DFT results

crystal & symmetry & case & theory & result \\
\hline
cubic CsBiO$_3$ & Fd$\bar{3}$m & - & r2SCAN+rVV10 & total magnetic moment per atom 0.00 μ_B/atom \\
tetragonal CsPtGa$_6$ & P4/mmm & - & a learned potential, on a structure that the potential relaxed and DFT didn't & mean atomic volume of the structure optimised with a machine-learned potential and not with DFT 21.03 Å³ per atom; formation energy from a machine-learning potential on its own relaxed structure without DFT relaxation -0.269 eV per atom; MLIP energy above competing phases (MLIP-relaxed structure, no DFT relaxation) 78 meV per atom \\
GaAlO3 & Pna21 & - & r2SCAN & energy above the lowest-energy combination of other phases 34 meV per atom; cohesive energy 5.65 eV per atom \\
CdBrCl & Pnma & - & r2SCAN+rVV10 & electron band mass 0.32 m₀ \\
rhombohedral KNaLa$_{14}$Ge$_7$Te$_8$ & R3m & - & r2SCAN & formation enthalpy -1.44 eV per atom \\
TaNb2B6 & P6/mmm & (11-21) surface & r2SCAN & WF 4.36 eV \\
cubic ScZr$_3$N$_4$ & Pm$\bar{3}$m & - & PBEsol & volume per atom 11.6 Å³ per atom \\
orthorhombic Tl$_3$InTiGeO$_{10}$ & Pmc2$_1$ & - & HSE06 & formation enthalpy -1.44 eV per atom \\
Sc2OsGa & Fm-3m & - & r2SCAN & K$_0$ 134 GPa \\
monoclinic ScSbO$_4$ & P2$_1$/c & - & HSE06 & calculated bandgap energy 4.14 eV \\
tetragonal SrBe$_2$As$_2$ & I4/mmm & - & r2SCAN & modulus of elasticity in shear 33 GPa; tensile modulus 86 GPa \\
Ba13Au14As14 & P-3 & (01-11) surface & r2SCAN & surface formation energy 0.60 J m-2 \\
triclinic Mg$_5$Zn$_{11}$O(OH)$_{15}$F$_{15}$ & P1 & - & r2SCAN & modulus of elasticity in shear 44 GPa; tensile modulus 115 GPa \\
RbSn12Te12I & R-3 & - & r2SCAN+rVV10 & volume per atom 33.2 Å³ per atom \\
monoclinic Ir$_2$Al & P2/m & neutral Ir vacancy, Ir-rich & r2SCAN & defect formation enthalpy ΔH$_f$ 1.77 eV \\
hexagonal Sr$_2$CuAsTe & P6$_3$/mmc & - & r2SCAN & formation enthalpy -1.33 eV per atom \\
cubic La$_4$Mg$_6$IrSn$_6$ & Im$\bar{3}$m & - & a learned potential, on a structure that the potential relaxed and DFT didn't & mean atomic volume of the structure optimised with a machine-learned potential and not with DFT 24.36 Å³ per atom; formation energy from a machine-learning potential on its own relaxed structure without DFT relaxation -0.586 eV per atom; MLIP energy above competing phases (MLIP-relaxed structure, no DFT relaxation) 65 meV per atom \\
monoclinic Al$_3$MoO$_6$ & P2$_1$/m & - & r2SCAN+U & total magnetic moment per atom 0.00 μ_B/atom \\
monoclinic HeSc$_2$Hf$_3$N$_6$ & C2/m & - & r2SCAN & calculated bandgap energy 0.85 eV \\
rhombohedral Y$_4$Rh$_3$Pt$_9$ & R$\bar{3}$ & - & r2SCAN & calculated bandgap energy 0.00 eV \\
clinopyroxene MgGeO$_3$ & - & - & HSE06 with spin-orbit coupling where it matters, over all directions & electron band mass 0.39 m₀ \\
PtCO3 & P21/m & - & HSE06+D3 & total magnetic moment per atom 0.00 μ_B/atom \\
orthorhombic MgCdAsCl & I2$_1$2$_1$2$_1$ & - & r2SCAN+rVV10 & modulus of elasticity in shear 8 GPa; tensile modulus 23 GPa \\
tetragonal LiSr$_2$BiSe & P4/nmm & neutral Se vacancy & r2SCAN & change in total cell magnetization due to one vacancy 0.00 μB \\
trigonal SrBi$_2$O$_6$ & P$\bar{3}$1m & - & r2SCAN & theoretical density 6.92 g/cm^3; energy above the lowest-energy combination of other phases 21 meV per atom; cohesive energy 4.09 eV per atom \\
orthorhombic CuGeSi$_3$As$_3$ & Pmn2$_1$ & - & r2SCAN & formation enthalpy -0.02 eV per atom \\
orthorhombic Sc$_2$Ti$_5$O$_{13}$ & Cmcm & - & r2SCAN & electronic part of the relative permittivity (ε$_{el}$) 5.25; wavenumber of the lowest optical phonon at the Γ point 52 cm^-1; highest zone-centre vibrational frequency including the LO shift 848 cm^-1 \\
monoclinic Pt$_8$AlSnGe$_6$ & Pm & - & r2SCAN & K$_0$ 158 GPa \\
hexagonal HgW$_2$Se$_2$S$_2$ & P6$_3$/mmc & - & HSE06 & calculated E$_g$ (direct) 0.96 eV; calculated band gap with SOC 0.57 eV \\
Mg2TiSnO6 & R3 & - & r2SCAN & K$_0$ 166 GPa \\
monoclinic La$_3$ScNi$_4$ & Pm & - & r2SCAN & volume per atom 20.8 Å³ per atom \\
hexagonal Mo$_3$Ir$_3$Pt & P6$_3$/m & H in an interstitial position & r2SCAN+rVV10 & binding energy (BE) of one additional H atom -0.39 eV; effective volume of one added hydrogen atom 2.2 Å3; change in total magnetization of the cell upon insertion of one H atom 0.00 μB \\